First-principles data

r2SCAN+rVV10 run on Li2IrCl6 in R-3 finished: sizes of spin moments (with spin-orbit coupling, Ir) = 0.07 μB, net spin moment (with spin-orbit coupling) = 0.13 μB per formula unit
r2SCAN+SOC run on FeAu2 in C2/m finished: orbital moments (spins along [0.98 0 1], Fe) = 0.044 μB, orbital moments (spins along [−0.47 0 1], Fe) = 0.009 μB
DFT-HSE06 run on TlGeS2 in Pnma, orthorhombic, F incorporated on the S sublattice (FS), site 4c at 0.01 0.25 0.92 finished: transition level above valence band (+1/-1) = 1.39 eV, transition level below conduction band (+1/-1) = 0.72 eV
r2SCAN+U run on MnV(PO4)2F2 in P-1 finished: rms displacement along one axis at 298 K (Mn) = 0.076 Å, rms displacement along one axis at 298 K (V) = 0.074 Å, rms displacement along one axis at 298 K (P) = 0.072 Å, rms displacement along one axis at 298 K (O) = 0.095 Å, rms displacement along one axis at 298 K (F) = 0.103 Å
DFT-r2SCAN run on Y3MgAu2 intermetallic in P4/mmm, tetragonal finished: quadrupole coupling size (Au) = 76.4 MHz, highest NQR line (Au) = 38.2 MHz
r2SCAN+SOC run on orthorhombic Sr2Si (remark: The undoped crystal's own electrons and holes change the coefficient by 10 μV/K or more up to 10¹⁸ per cm³ at 600 K and up to 10¹⁹ at 900 K, and the second set's often at heavier doping and lower temperature too. Those values, of which some even have their sign reversed, hang on the gap, and on giving electrons and holes the same relaxation time. r2SCAN usually makes a gap too narrow) finished: undoped carriers of each sign (300 K) = 7.7e+13 per cm³
r2SCAN+SOC run on hafnium iron boride (HfFe4B2) in P42/mnm, tetragonal finished: magnetic anisotropy constant = 1.48 MJ/m³, magnetic anisotropy energy = 0.18 meV per magnetic atom, magnetic anisotropy field = 2.9 T, magnetic hardness parameter = 1.06, bound on the energy product = 332 kJ/m³
DFT-r2SCAN run on magnesium cadmium sulfide (MgCdS2) in P-4m2, tetragonal finished: rms displacement along one axis at 298 K (Mg) = 0.116 Å, rms displacement along one axis at 298 K (Cd) = 0.129 Å, rms displacement along one axis at 298 K (S) = 0.112 Å